Calculated properties

MoLuO4 (C2/c, #15) | r²SCAN with independent particles and HSE06's gap, where absorption reaches 1 per μm (remark: by direct transitions alone, 0.44 eV above the indirect gap) | photon energy at which absorption reaches 1 per μm 1.95 eV
perovskite calcium manganite (Pnma, #62) | r²SCAN with independent particles and HSE06's gap, where absorption reaches 1 per μm | photon energy at which absorption reaches 1 per μm 2.64 eV
Tl2CdSnTe4 (I-42m), gap: own, wavelength: 589, thickness: 500 | r²SCAN with independent particles and HSEsol's gap, where absorption reaches 1 per μm (remark: by direct transitions alone, 0.69 eV above the indirect gap) | photon energy at which absorption reaches 1 per μm 1.37 eV
olivine-type sodium lutetium germanate, gap: HSE06, wavelength: 589, thickness: 500 | r²SCAN with independent particles and HSE06's gap, where absorption reaches 1 per μm (remark: by direct transitions alone, 0.16 eV above the indirect gap) | photon energy at which absorption reaches 1 per μm 5.79 eV